rev-vdW-DF2 run on a bilayer of H-MoSTe (S-Mo-Te from the bottom) on H-MoSTe (Te-Mo-S from the bottom) in AbA CbC stacking, sites lettered from the bottom, anions in capitals (remark: not checked against measurements) finished: valence band edge referenced to the upper vacuum level = -3.785 eV, conduction band edge with respect to the vacuum level above the slab = -3.616 eV
HSE06 on r2SCAN+rVV10 geometries run on bilayer of GaSe-type Ga2SSe (Se-Ga-Ga-S from the bottom) on PtSe2 in AbC AbbA stacking, stacking sequence read from the bottom up, capital letters denote anions, lattice-matched by strain (remark: not checked against measurements) finished: E_VBM − E_vac (top-side vacuum, k at 0.21 of Γ→K) = -6.056 eV, wavefunction weight on layer 1 from the bottom at the valence band edge Ev = 61 %, wavefunction weight on layer 2 from the bottom at the valence band edge Ev = 39 %, energy of the conduction band bottom at 0.44 of the Γ-to-M distance, measured from the vacuum level above = -4.192 eV, projected weight of the lowest-energy conduction band state on layer 1 from the bottom = 96 %, projected weight of the lowest-energy conduction band state on layer 2 from the bottom = 4 %